First-principles data

We ran GW (G₀W₀@r²SCAN) on Ba2SrSeO6 (Fm-3m) (on the lattice of Ba2CaSeO6) and found that its calculated lowest direct band-gap energy E_dir is 5.772 eV.
We ran DFT (LDA) on PtPd3 (I4/mmm) and found that its V/N is 14.2 Å³/atom.
We ran DFT-r2SCAN on Ge₃Si₂C (P3m1, No. 156) ((112̄0)-plane biaxial strain: +0.8%) and found that its unit-cell parameter a is 3.736 angstrom, its c-axis lattice parameter is 9.185 angstrom, its mass per unit volume is 4.305 g/cm³, its mean distance to the closest neighbouring atom is 2.167 angstrom, its min. Ge–1NN distance is 2.229 angstrom and its first-shell Ge bond distance (max.) is 2.448 angstrom.
We ran DFT-PBEsol on La₂Rh₃Zn (R3̄m, No. 166) and found that its lowest q = 0 optical phonon frequency ν_opt (minus sign if imaginary) is 77.28 cm-1, its phonon resistivity ρ_ph perpendicular to c at T = 300 K is 42.02 micro-ohm cm, its phonon-limited resistivity along the c axis at 300 K is 29.18 micro-ohm cm, its e-ph coupling constant is 0.527 and its mean free path l_e of conduction electrons at 300 K is 4.561 nm.
We ran DFT-PBEsol on MgNbSb (P4/nmm) (remark: without LO-TO splitting) and found that its highest optical phonon frequency at Γ is 253 cm-1.
When SrPdAs (P63/mmc) is calculated with HSE12s, the calculated band-gap energy is 0.00 eV.
We ran HISS on Ta₂W₃Ru₂ (R3̄m, No. 166) and found that its calculated band-gap energy is 0.00 eV.
We ran AM05 on VCrC (P3m1, No. 156) (lattice parameters set to HfCrC values) and found that its density of states N(E) averaged over approximately E_F ± 0.2 eV is 0.612 states/eV per atom and its mean Fermi velocity ⟨v_F⟩ is 2.821 10⁵ m/s.
We ran r²SCAN+SOC on A15 Cr₃Pt (at a pressure of 4.5 GPa) and found that its calculated band-gap energy is 0.00 eV.
We ran optB88-vdW on TiGeSi₂O₈ (Immm, No. 71) ((001)-plane biaxial strain: +0.8%) and found that its V/N is 9.2 Å³/atom.
We ran SevenNet-l3i5 (machine-learned potential) on InMnO3 (P63/mmc) (at 3 GPa) and found that its V/N is 11.9 Å³/atom.
When MgSrCu₂ (P6₃/mmc, No. 194) (lattice parameters set to MgLaCu₂ values) is calculated with DFT-r2SCAN, the mean distance to the closest neighbouring atom is 2.705 angstrom and the average nearest-neighbor distance at the 14-coordinate Sr site is 3.289 angstrom.